{"formula": "clean Cu(100) surface", "case": "reaction aniline → NHPh* + H* (by N-H scission), 1.01 nm² surface unit cell", "xc": "r2SCAN+rVV10", "Bader partial charge on the reacting Cu atom in the transition-state structure [e]": 0.10, "Bader partial charge on the reacting N atom in the transition-state structure [e]": -1.10, "Bader partial charge on the reacting H atom in the transition-state structure [e]": -0.05}